{"formula": "Mg2PdSn", "sg": "F-43m", "xc": "r2SCAN", "atomic volume [Å3/atom]": 18.6}